Formula  Symmetry  Functional  Minimum optical phonon frequency ω<sub>min</sub> at the Γ point (imaginary modes negative) [cm^-1]
Al<sub>4</sub>NP<sub>3</sub>  R3m  MACE-MPA-0+D3(BJ) (machine-learned potential)  81.98
Sc8InS4  I4/m  PBEsol  60.73
RhAg<sub>3</sub>Zn<sub>4</sub>  P4/mmm  PET-MAD-S 1.6 (machine-learned potential)  59.81
ZrCo<sub>4</sub>P<sub>2</sub>  P4<sub>2</sub>/mnm  PBEsol  135.0
Al5P4Sb  Cm  PET-OMat-S (machine-learned potential)  72.48
CaMgCu  P-62m  SevenNet-l3i5 (machine-learned potential)  84.62
TaIrNiZn  I-4m2  PET-OMat-S (machine-learned potential)  125.9
Pd<sub>7</sub>GaAs<sub>2</sub>  I4/mmm  MACE-MPA-0 (machine-learned potential)  64.80